First-principles data

According to hybrid DFT (HSE06), Li7O6Ta (space group R3) has a net magnetization of 0.0 μ_B/atom.